formula, symmetry, system, theory, remark, result, measured
4H hexagonal silver(0001), -, "Ag-terminated, with Ag beneath", r²SCAN, -, workfunction 4.4 eV, "Ag (phase not stated): work function 4.26 eV (relatively uncertain, photoemission)"
Rh2TiAl(001), I4/mmm, "terminated by half a plane of TiAl, with 2 Rh beneath", r²SCAN, -, "surface relaxation Δz of the outer Ti atoms (relative to the slab center, outward positive) -0.38 angstrom; surface relaxation Δz of the outer Al atoms (relative to the slab center, outward positive) -0.29 angstrom", -
SrZr(PO4)2, P-1, interstitial Zr, r2SCAN with HSE06 band edges, -, ε(2−/1−) − Ev 6.04 eV; Ec − ε(2−/1−) 0.05 eV, -
Y2PdCuAl4(102), Amm2, "Y-terminated, with Al and CuAl beneath and, on the other side, Y-terminated, with Al and PdAl beneath", r²SCAN, -, average surface formation energy 1.46 J/m^2; half the trace of the mean surface stress tensor (tensile positive) 2.1 N/m, -
ordered Mg0.25Hg0.25Cd0.5S(101), I-42m, "terminated by half a plane of Hg, with S beneath, from the bulk band edges", HSE, -, CBM depth below vacuum 4.9 eV, -
Mg2In2Se5, P-3m1, "In antisite on the Se site, site 2d at 1/3 2/3 0.4", r2SCAN+rVV10 with HSE06 band edges, further charges may be stable, photoluminescence linewidth at room temperature for recombination of a valence-band hole with the defect in charge state 0 0.34 eV, -
lithium tantalate, R3c, "interstitial Ge diffusion, rhombohedral, +4 charge state", r²SCAN, -, migration barrier in all three dimensions 2.98 eV, -
Mg2TaN3(100), C2/c, "MgN-terminated, with TaN beneath, from the bulk band edges", r²SCAN, -, ionization potential (IP) 4.0 eV, -
CuMnSbO6(100), P42nm, "terminated by 3 O, with CuMnSb, pattern: 1 of 2 that end so beneath, from the bulk band edges", HSE, -, ionization potential (IP) 8.8 eV, -
Mg6Ga2N(100), Fm-3m, "Mg4N-terminated, with Mg2Ga2 beneath and, on the other side, Mg2Ga2-terminated, with Mg4N beneath", r²SCAN, -, average surface formation energy 0.93 J/m^2; half the trace of the mean surface stress tensor (tensile positive) 1.2 N/m, -
Mg6Se5S, C2/m, "substitutional Al impurity at the Mg site, site 4i at 0.26 0 0.75", r2SCAN with HSE06 band edges, -, N_unpaired (q = +1) 0.00; N_unpaired (q = 0) 1; N_unpaired (q = -1) 0.00, -
Zn3TeS2, Cc, "substitutional F impurity at the S site, site 4a at 0.4 0.26 0.64", r2SCAN with HSE06 band edges, further charges may be stable, ε(1−/1+) − Ev 1.76 eV; Ec − ε(1−/1+) 0.82 eV, -
Na2CoGeO4(010), Pc, "O-terminated, with NaCo, O and O beneath, from the bulk band edges", r2SCAN+U, -, ionization potential (IP) 4.9 eV, -
Sr6HfO8, Fm-3m, -, r²SCAN, -, calculated VBM–CBM gap 4.1 eV, -
rutile MoO2, P42/mnm, -, r2SCAN+U, -, calculated band gap of the insulating spin channel 4.08 eV, -
CaSn0.125Zr0.875O3, Pnma, random alloy, r²SCAN, -, average Sn–O nearest-neighbor distance 2.07 angstrom; average Zr–O nearest-neighbor distance 2.10 angstrom, -